Computed values

zinc-blende SiGe, O interstitial neighboring the H interstitial, ordered alloy, total magnetic moment 1 μB for q = 0 and 0 μB for q = -1
functional: r2SCAN
remark: one charge is never the lowest (negative U); from an extrapolated curve; such values missed their lab check
E(q = 0, Req of q = -1) − E(q = 0, Req of q = 0): 0.26 eV
Huang–Rhys factor in charge state 0, starting from the geometry of charge state -1: 17

zinc-blende ZnSe, Se-site As, total spin moment of 0 μB in the +1 charge state and 1 μB in the 0 charge state
functional: r2SCAN
remark: one charge would lose its carrier to a band; such values missed their lab check
E(q = 0, Req of q = +1) − E(q = 0, Req of q = 0): 2.36 eV